Computed values

At the PBE0-D3(BJ)//ωB97X-D3(BJ) level, the association complex formed by AlF3 and Si2H6 in the gas phase before they exchange ligands to yield AlHF2 and SiH3SiH2F (singlet spin state) (remark: not checked against measurements) shows an enthalpy change from the free reactants at 298 K of -40.7 kJ/mol.
According to ωB97M-V//ωB97X-D3(BJ), the reactant complex of the gas-phase insertion IrCl(CO)3 + SiCl2 → Ir(SiCl3)(CO)3 (singlet) (remark: not checked against measurements) has an enthalpy change from the free reactants at 298 K of -87.8 kJ/mol.
According to ωB97M-V//ωB97X-D3(BJ), an intermediate formed when Al(C2H5)3 undergoes gas-phase ligand exchange with Al(CH3)3 to yield Al(C2H5)2(CH3) and Al(C2H5)(CH3)2 (in the singlet state, with the new bonds and those yet to be cleaved) (remark: not checked against measurements) has an enthalpy change from the free reactants at 298 K of -90.1 kJ/mol.
According to PW6B95-D3(BJ)//ωB97X-D3(BJ), the product complex of the gas-phase reaction RuCp2 + SiH(OSiH3)3 → RuHCp + Si(OSiH3)3(cyclo[CHCHCHCHCH]) (singlet; second reactant: a molecular model of a hydride; surface modeled: silica) (remark: not checked against measurements) has an enthalpy change from the free reactants at 298 K of 59.1 kJ/mol.
At the PW6B95-D3(BJ)//ωB97X-D3(BJ) level, the prereactive complex in the gas-phase abstraction reaction of MoO2F2 with SiH3 forming MoO2F and SiH3F (doublet state) (remark: not checked against measurements) shows an enthalpy change from the free reactants at 298 K of -24.2 kJ/mol.
At the PBE0-D3(BJ)//ωB97X-D3(BJ) level, the product complex of the gas-phase oxygen transfer Ir(EtCp) + N2O → IrO(EtCp) + N2 (triplet state) (remark: not checked against measurements; strong spin-orbit coupling is left out) shows an enthalpy change from the free reactants at 298 K of -347.0 kJ/mol.
According to PW6B95-D3(BJ)//ωB97X-D3(BJ), the reactant complex of the gas-phase abstraction Rh(C2H4)2(acac) + OH → Rh(CH3C(O)CHC(CH2)O)(C2H4)2 + H2O (doublet; acac: acetylacetonate) (remark: not checked against measurements) has an enthalpy change from the free reactants at 298 K of -106.3 kJ/mol.
At the PBE0-D3(BJ)//ωB97X-D3(BJ) level, the reactant complex of the gas-phase abstraction Ir(acac)(cod) + H → Ir(CH3C(O)CHC(CH2)O)(cod) + H2 (doublet; acac: acetylacetonate, cod: 1,5-cyclooctadiene) (remark: not checked against measurements) shows an enthalpy change from the free reactants at 298 K of -125.5 kJ/mol.
According to ωB97M-V//ωB97X-D3(BJ), an intermediate of the gas-phase ligand exchange Al(N(CH3)2)3 + AlH3 → AlH(N(CH3)2)2 + AlH2(N(CH3)2) (in the singlet state, with the new bonds and those yet to be cleaved) (remark: not checked against measurements) has an enthalpy change from the free reactants at 298 K of -170.2 kJ/mol.
At the PW6B95-D3(BJ)//ωB97X-D3(BJ) level, the reactant complex of the gas-phase ligand exchange Ir(acac)(CO)2 + AlCl3 → IrCl(CO)2 + Al(acac)Cl2 (singlet; acac: acetylacetonate) (remark: not checked against measurements) shows an enthalpy change from the free reactants at 298 K of -107.1 kJ/mol.
According to PBE0-D3(BJ)//ωB97X-D3(BJ), the reactant complex of the gas-phase oxidative addition Rh(acac)(CO) + H2O → RhH(acac)(OH)(CO) (singlet; acac: acetylacetonate) (remark: not checked against measurements) has an enthalpy change from the free reactants at 298 K of -97.5 kJ/mol.
According to r2SCAN-D4//ωB97X-D3(BJ), the encounter complex of SiCl3(CH2CH2CH3) and Si(OOH)(OSiH3)3 on the gas-phase pathway to Si(OSiH3)3(OOSiCl2(CH2CH2CH3)) and HCl (singlet; second reactant: a molecular model of a hydroperoxide; surface modeled: silica) (remark: not checked against measurements) has an enthalpy change from the free reactants at 298 K of -24.1 kJ/mol.
According to r2SCAN-D4//ωB97X-D3(BJ), the reactant complex of the gas-phase reaction Si(OCH3)3(CH2CH2CH3) + SiH3OH → Si(OCH3)2(OSiH3)(CH2CH2CH3) + CH3OH (singlet; second reactant: a molecular model of a lone silanol, in its smallest model; surface modeled: silica) (remark: not checked against measurements) has an enthalpy change from the free reactants at 298 K of -33.9 kJ/mol.
According to r2SCAN-D4//ωB97X-D3(BJ), the post-abstraction complex for TaF5 + SiH3 → TaF4 + SiH3F (gas phase) (doublet state) (remark: not checked against measurements; strong spin-orbit coupling is left out) has an enthalpy change from the free reactants at 298 K of -54.6 kJ/mol.
According to PW6B95-D3(BJ)//ωB97X-D3(BJ), the reactant complex of the gas-phase reaction HfI4 + Si(NH2)(OSiH3)3 → Hf(NH2)I3 + SiI(OSiH3)3 (singlet; second reactant: a molecular model of an amino group on oxide; surface modeled: silicon oxynitride) (remark: not checked against measurements) has an enthalpy change from the free reactants at 298 K of -135.6 kJ/mol.
At the r2SCAN-D4//ωB97X-D3(BJ) level, the product complex of the gas-phase abstraction WH2Cp2 + Cl → WHCp2 + HCl (doublet state) (remark: not checked against measurements; strong spin-orbit coupling is left out) shows an enthalpy change from the free reactants at 298 K of -165.3 kJ/mol.